* PtCu₅ (#12): EAM (force field) (remark: without LO-TO splitting) highest Γ-point phonon frequency 280 cm⁻¹
* ordered Ge₀.₃₇₅Si₀.₆₂₅ (#38), +2% biaxial strain in the (100) plane: GFN1-xTB (tight binding) (remark: without LO-TO splitting) highest Γ-point phonon frequency 418 cm⁻¹